Formula & Case & Method & Electron affinity (EA) [eV] \\
\hline
HfS$_{2}$ & ultrathin sheet & DFT (r2SCAN) & 5.08 \\